Calculated properties

1. Pb₂HfS₄ (Pbam, orthorhombic): r2SCAN+rVV10 mean Bader charge (Pb) 1.11 e, mean Bader charge (Hf) 2.27 e, mean Bader charge (S) -1.12 e
2. FeRhSe₂ (P4̄m2, tetragonal): HSE06 calculated band gap 0.0 eV